First-principles data

According to WC, substitutional Ga on the Sn site in MgO2Sn [No. 11] (1-in-8 replacement) (remark: doubtful: it includes the strain energy of another functional's geometry) has a substitution energy E_sub of 0.67 eV.
According to WC, Zn substituting for In in InAlPAs [R3m] (1 in 7) (remark: doubtful: it includes the strain energy of another functional's geometry) has a substitution energy E_sub of 0.84 eV.